With r2SCAN, we obtain for silicon diffusion via vacancies in orthorhombic TiSi (space group #62) (self-diffusion, axes b < c < a, rich limits set by the pure elements or spontaneous vacancies, ignoring other compounds) (remark: this method missed its lab check; diffusion in real samples may be far faster) an activation energy for diffusion including vacancy formation in the titanium-rich limit of 4.12 eV and an activation energy for diffusion including vacancy formation in the silicon-rich limit of 5.73 eV. Calculations on a surface In atom (bonded to 5 O, and to N of the adsorbate; 0.9 Å below the adsorbate-free surface's top heavy atom) beside intact adsorbed aniline on bare (111) slab of bixbyite-phase In₂O₃ (coverage 0.56 per nm²) with r²SCAN ΔSCF on r²SCAN+rVV10 geometries (remark: its calibration, in a metal, may not carry over) yield a binding energy E_b of the indium 3d5/2 level with respect to the vacuum level of the surface without adsorbates (calibrated to one measured line) of 449.25 eV. Calculations on the ligand transfer F* + SiBr(CH3)3 → Br* + SiF(CH3)3, which hands Br to a top Li atom (originally bonded to 5 F) on (100) LiF surface (1.18 nm² cell) with RPBE//r²SCAN+rVV10 (remark: r2SCAN+rVV10 missed its lab check on barriers) yield a barrier height measured from the adsorbed state of 1.52 eV, an E_TS − E_separated reactants of 1.86 eV and an activation energy of the reverse reaction, measured from the adsorbed products of 0.84 eV. With rev-vdW-DF2, we obtain for CHC on N/Rh(111) at an N precoverage of 6.0 atoms/nm² (1.01 nm² cell) (remark: this method missed its lab check on clean surfaces; the layer has a lower arrangement that the search missed) an E_f (vs. CH₄(g), H₂(g)) of 3.29 eV and a weakening of adsorption relative to the clean surface (positive if weaker) of 0.85 eV. With DD-PBE0 on HSE06 geometries, we obtain for C on Al's site next to Mg on Al's site in α-Al2O3 (space group R-3c) (charge -1, spin 1/2, about C1 symmetry, nucleus: Mg with 6 O at 1.94 to 2.10 Å, part of the defect, 2.96 Å from the atom with the most spin) (remark: the isotropic part lacks core polarization) an isotropic part of the ²⁵Mg hyperfine tensor of -0.47 MHz and an axial component b of the ²⁵Mg hyperfine tensor (A_∥ = A_iso + 2b) of -0.18 MHz. With PBEsol on HSE06 geometries, we obtain for N on O's site next to P on Si's site in HfSiO4 (space group I41/amd) (charge +1, spin 1/2, about Cs symmetry, nucleus: P with 3 O at 1.54 Å and 1 N at 1.63 Å, part of the defect, 1.63 Å from the atom with the most spin) a site spin magnetisation (Voronoi-cell integration) of 0.013 electrons. With r2SCAN, we obtain for Mo at the fcc Ir Σ5 (210)[001] symmetric tilt GB (substituting for Ir 2.8 Å from the boundary plane, one solute atom per 0.83 nm²) (remark: this method missed its lab check) an impurity segregation energy with respect to the substitutional position in bulk Ir (negative = attractive) of -0.09 eV. With binary-encounter-Bethe (BEB) theory on G0W0 levels//ωB97X-D3(BJ), we obtain for gaseous AlMeEt (name: ethyl(methyl)aluminium) (remark: not checked against measurements) a total electron impact ionisation cross-section at 50 eV of 13.1 Å², a total electron impact ionisation cross-section at 70 eV of 13.3 Å², a total electron impact ionisation cross-section at 100 eV of 12.5 Å², a total electron impact ionisation cross-section at 200 eV of 9.50 Å², a total electron impact ionisation cross-section at 500 eV of 5.38 Å² and a total electron impact ionisation cross-section at 1000 eV of 3.21 Å². With r²SCAN with half a core hole, we obtain for an O atom (neighbours Zn at 1.94 Å (which has 4 O), Zn at 1.95 Å (4 O), Zn at 1.98 Å (4 O), Zn at 2.10 Å (4 O)) in amorphous In-Zn mixed oxide with a molar In-to-Zn ratio of 1:3 (defect-free, quenched sample 6, 1 eV broadening, energy scale calibrated to ZnO's measured peak) (remark: such values missed their lab check; a learned potential made the glass) an O K-edge absorption threshold (taken at a cross-section of 0.25 Mb) of 531.65 eV, a normalized first moment of the O K-edge XAS spectrum over 528–548 eV of 538.94 eV, an O K-edge XANES peak energy (peak 1 of 3) of 534.8 eV, an energy of the 2nd of 3 peaks in the O K-edge XANES of 536.9 eV and an energy of the 3rd of 3 absorption maxima at the oxygen K edge of 542.9 eV. With r²SCAN+rVV10//rev-vdW-DF2, we obtain for the reaction Ni(Cp)* + H* → Ni* + CpH* on Ni/Si-terminated NiSi(010) (axes b < a < c) (remark: this method puts whole depositions too far uphill) a reaction energy at infinite separation of the adsorbed species of -0.28 eV. With harmonic transition-state theory on RPBE//rev-vdW-DF2, we obtain for CpRu(CO)2Et* → CpRu(CO)2(CHCH3)* + H* on Ru(0001) with 5.0 C₂H₅ per nm² preadsorbed (1.59 nm² cell) (remark: the layer rearranges into a higher form than its reference, and a lower one may exist; the search may have missed a lower arrangement of the layer; may be too fast, as any rise to the separated fragments isn't counted; the reactant is unbound in this method, so this means little) a 200 °C forward rate constant, log10(k/s⁻¹) of 7.3, a 300 °C forward rate constant, log10(k/s⁻¹) of 8.4 and a 400 °C forward rate constant, log10(k/s⁻¹) of 9.1. With r²SCAN+rVV10//rev-vdW-DF2, we obtain for the loss of one F ligand from Al(CH₃CH(CH₂)CH₃)F₂* to form Al(CH₃CH(CH₂)CH₃)F* and F* on NiAl(100) with Al termination (remark: the same calculation in rev-vdW-DF2 missed its lab check) a transition-state energy relative to the adsorbed reactant of 0.54 eV and a saddle-point energy with respect to the gaseous reactant of -2.46 eV. With ωB97X-D3(BJ), we obtain for gaseous MnCp(CO)2(NCMe) (name: (acetonitrile)dicarbonyl(cyclopentadienyl)manganese) a shortest distance from the central manganese atom to a ligand carbon atom of 1.790 angstrom, a longest centre–ligand distance r_max(Mn–C) of 2.164 angstrom, a manganese–nitrogen distance of 1.948 angstrom, a C–Mn–C angle of 93 degrees, a ∠C–Mn–Cp of 123 degrees and a smallest angle subtended at manganese by its carbon and nitrogen neighbours of 93 degrees. With r²SCAN ΔSCF, we obtain for the Zr(Y)-V(O) associate in cubic Y₂O₃ (space group #206) (charge -1, on the Y site with 6 O at 2.25 to 2.33 Å, atom: Y with 5 O at 2.23 to 2.34 Å, 2.3 Å from the defect) (remark: such values missed their lab check, which had only other elements; the ground state's spin is unsure) an initial-state component of the yttrium 3d XPS chemical shift, referenced to the same crystallographic site in the defect-free host of -0.17 eV. Calculations on N on O's site next to Sr on Hf's site in monoclinic HfO2 (space group P21/c) (charge +2, spin 1/2, on the O site with 3 Hf at a mean 2.08 Å, about C1 symmetry, nucleus: N with 2 O at 1.34 to 1.38 Å, 3 Hf at 2.44 to 2.91 Å and 1 Sr at 2.99 Å, part of the defect and with the most spin) with r²SCAN on HSE06 geometries (remark: in a test radical the isotropic part was over 25% off the all-electron value) yield a ¹⁴N isotropic hyperfine coupling constant of 62.6 MHz and a ¹⁴N dipolar HFCC A_dip (A∥ = A_iso + 2A_dip) of 43.2 MHz. With HSE06, we obtain for a W(Al) center in cubic ordered In₀.₂₅Al₀.₇₅P (space group #215) (an ordered alloy) a zero-phonon line for hole capture in charge state 0 of 1.44 eV, an E_rel (h⁺ capture at q = 0) of 0.19 eV, an average phonon energy ⟨ħω⟩ for hole trapping at a defect of charge 0 of 40 meV, a lower bound on the Huang–Rhys factor S for hole capture in charge state 0 of 4.8, a classical NMP hole-capture barrier (initial charge state 0) of 2.05 eV and an emission peak energy for radiative hole capture in charge state 0 of 1.25 eV. Calculations on the band of the Si-H stretch of SiH bonded to two Ge and Si (one mode per cell) at the reacting site before the step Cl* + H* → HCl(g) (at neighbouring atoms of two dimers in one row (Si-Cl and Si-H)) on otherwise clean Si0.25Ge0.75(001)-2×1 (2.5 nm² cell) with r²SCAN+rVV10 (remark: not checked against measurements) yield an out-of-plane IR intensity per cell of 12 km/mol. Calculations on the S(N)-S(N) associate in c-BN (in its lowest form at each charge) with r2SCAN (remark: the pair may not be bound; not checked against measurements) yield a relaxation volume in charge state +2 with the Fermi level at the valence band maximum of 19.2 Å^3, an Ω_rel for q = +2 with E_F at the conduction-band minimum of 20.3 Å^3, a lower bound over defect orientations of the formation energy change per unit tensile biaxial strain in the (001) plane, charge +2, Fermi level at VBM of -741 meV/%, an upper bound over defect orientations of the formation energy change per unit tensile biaxial strain in the (001) plane, charge +2, Fermi level at VBM of -732 meV/%, a strain derivative of the defect formation energy for uniaxial stress along [110] (tensile strain positive), charge state +2, E_F at the VBM, minimum over defect orientations of -383 meV/% and a max. dE_f/dε over orientations (uniaxial stress ∥ [110], tensile ε > 0, q = +2, E_F = E_VBM) of -354 meV/%. Calculations on the reaction CH3CH(CH3)NCHCH3* → CH3CH(CH3)NCCH3* + H* on Al/Cu-terminated η2-CuAl(001) (axes b < c < a) with optB88-vdW//rev-vdW-DF2 (remark: not checked against measurements) yield a reaction energy at infinite separation of the adsorbed species of 0.07 eV. With r2SCAN, we obtain for an O(N) center in sinoite (Si₂N₂O) (net spin 0 μB at charge +1 and 1 μB at charge 0) (remark: one charge is never the lowest (negative U); one vibration describes it poorly; such values missed their lab check) a Huang–Rhys factor S for relaxation in charge state +1 from the geometry of charge state 0 of 47, an effective phonon energy ħΩ in charge state +1, along the +1/0 configuration coordinate of 59 meV, an effective phonon energy ħΩ in charge state 0, along the +1/0 configuration coordinate of 45 meV and an emission bandwidth at 0 K for hole capture by a center of charge 0 of 0.60 eV. With HSE06 on r²SCAN geometries, we obtain for GaN (P63mc) with Pb on 6.25% of the Ga sites (2.7×10²¹ cm⁻³) (periodic array of neutral dopants, at the undoped r2SCAN lattice, no spin-orbit coupling) (remark: not checked against measurements; its carriers are neither clearly free nor bound) a ΔE_V on doping (host-core aligned) of 0.022 eV, an unfolded spectral weight of the valence band maximum of 83 % and a fraction of the valence band edge state on lead of 3.0 %. Calculations on a substrate-free layer, 0.69 nm thick, parallel to the (100) plane of tetragonal NbAs (space group #109) (4 atomic layers, with 2.4 N atoms/nm² adsorbed in an ordered layer on the top face) with r2SCAN (remark: magnetic here, unlike the bulk, perhaps spuriously) yield a geometry-optimised interlayer separation (layers 1 and 2 from the top) of 1.706 angstrom, a geometry-optimised interlayer separation (layers 2 and 3 from the top) of 1.811 angstrom and a geometry-optimised interlayer separation (layers 3 and 4 from the top) of 1.634 angstrom. With HSE06, we obtain for Hf on Si's site next to Hf on Si's site in beta-Si3N4 (space group P63/m) (charge -1, spin 1/2, about C1 symmetry, nucleus: Si with 4 N at 1.67 to 1.77 Å, 3.07 Å from the atom with the most spin) (remark: the isotropic part lacks core polarization) a smallest-magnitude principal value of the ²⁹Si hyperfine tensor of -17.5 MHz, a median-magnitude eigenvalue of A(²⁹Si) of -17.8 MHz and a largest-magnitude principal value of the ²⁹Si hyperfine tensor of -23.1 MHz. With r2SCAN, we obtain for an extra Ca atom in borosilicate glass with four B to 15 Si (Fermi level at mid-gap) (remark: not checked against measurements; the glass is a bond-switching model) a most stable charge state of 2 e. Calculations on a Zn atom (bonded to 4 O; 3.85 Å from the defect) at an O vacancy holding two H (charge 0; as two H on metals; the missing O was bonded to 2 In and 2 Zn; nearest metals Zn at 1.9 Å, In at 2.4 Å, Zn at 2.6 Å, In at 2.8 Å and Zn at 3.0 Å) in amorphous In-Zn mixed oxide with a molar In-to-Zn ratio of 1:2 with r2SCAN (remark: not checked against measurements; a learned potential made the glass; with the core hole its sign may differ) yield a Zn 1s XPS binding energy shift (initial-state approximation) referenced to the mean of all Zn sites in the defect-free film of -0.12 eV and a ΔE_B(Zn 1s, initial state) with respect to the same site in the defect-free cell of -0.06 eV. Calculations on an N vacancy with added F near the interface of Si3N4 on Si(001) (2.1 Å into the amorphous Si3N4 from interface 1) with HISS (remark: one site in one model; one charge is only metastable; includes a wider rearrangement of the stack; the same calculation in HSE06 missed its lab check) yield a thermodynamic charge-state transition energy (-1/-2) from the top of the silicon valence band of 2.66 eV. With LDA on r²SCAN+rVV10 geometries, we obtain for Gd_Hf–V_O complex at the 180° (100) domain wall in orthorhombic Pca2_1 Hf₀.₅Zr₀.₅O₂ (with the tetragonal pattern reversed and the polar layers in register, cations ordered in planes that alternate along c, charge +1, defect at (0, 0, 0) and (0.25, -0.25, 0.25) of the non-polar parent's cell, 3-fold O site, one defect per 51 Å² of wall, wall moving with oxygen crossing the cation plane) (remark: not checked against measurements; the wall slides freely from some places; a well on the path isn't counted; uncorrected for its images' field, which can attract the wall) an overall energy barrier for the domain wall to pass the defect, easier direction of 1.362 eV and an overall DW propagation barrier across the defect site (harder direction) of 1.381 eV. Calculations on the band of the C-H stretch of CH3 bonded to N (mixed with the symmetric C-H stretch of CH3 bonded to Si; 2 modes per cell) at the reacting site after the step SiMe3(NMe2) → SiMe3* + NMe2* on clean Cu(111) surface (0.9 nm² cell) with rev-vdW-DF2 (remark: not checked against measurements; the product may have lower forms) yield an out-of-plane IR intensity per cell of 44 km/mol. With binary-encounter-Bethe (BEB) theory on G0W0 levels//ωB97X-D3(BJ), we obtain for gaseous Co(C2H4)2 (name: bis(ethylene)cobalt) (remark: not checked against measurements; spin-contaminated) a maximum total electron-impact ionization cross section of 16.4 Å² and an incident electron energy at maximum ionization cross section of 82 eV. With r2SCAN, we obtain for an O atom (bonded to 2 Ga and 1 Zn; 3.03 Å from the defect) at an O vacancy holding one H (charge +1; as H on metal; the missing O was bonded to 1 In, 1 Ga and 1 Zn; nearest metals Zn at 2.0 Å, Ga at 2.0 Å, In at 2.9 Å, Ga at 3.1 Å and Ga at 3.2 Å) in amorphous InGaZnO_x (In/Ga/Zn molar ratio 1/2/1) (remark: not checked against measurements; a learned potential made the glass; without the cell's charged background, about 0.2 eV higher per unit of positive charge; with the core hole its sign may differ) an O 1s XPS binding energy shift (initial-state approximation) referenced to the mean of all O sites in the defect-free film of 0.28 eV and a ΔE_B(O 1s, initial state) with respect to the same site in the defect-free cell of 0.13 eV. With ωB97X-D3(BJ), we obtain for the association complex formed by HfH₃Cl and BH₃ in the gas phase before they exchange ligands to yield HfH₄ and BH₂Cl (singlet) a S_rel (298 K, 1 bar, separated reactants as zero) of -142.4 J/(mol K), a r_Hf–B (extra reactant–reactant bond) of 2.28 angstrom, a Mayer bond order for the additional inter-reactant Hf-B bond of 0.53, a r_Hf–H (extra reactant–reactant bond) of 2.10 angstrom, a Mayer bond order for the additional inter-reactant Hf-H bond of 0.29 and a r_H–B (extra reactant–reactant bond) of 1.26 angstrom. With r2SCAN, we obtain for V_O near an interface of Al₂O₃/SiO₂/Si(001) (1.4 Å into the amorphous SiO2 from interface 4, the lower (001) face of Si against SiO2, at a site bonded to 2 Si, Fermi level at the VBM of Si, against O2 molecules) (remark: one site in one model; includes a wider rearrangement of the stack; not checked against measurements) an E_form(q = +2) of 6.85 eV.